{"compound": "O vacancy close to the o-Hf0.5Zr0.5O2(100)/a-Al2O3 heterointerface", "system": "distance from interface 2 into o-Hf0.5Zr0.5O2: 2.1 Å, site bonded to 1 hafnium and 2 zirconium atoms", "method": "HISS", "remark": "one site in one model; the same calculation in HSE06 missed its lab check", "transition level above valence band of orthorhombic Hf0.5Zr0.5O2 (+2/+1) [eV]": 4.20, "transition level above valence band of orthorhombic Hf0.5Zr0.5O2 (+1/0) [eV]": 4.59, "transition level above valence band of orthorhombic Hf0.5Zr0.5O2 (0/-2) [eV]": 5.86}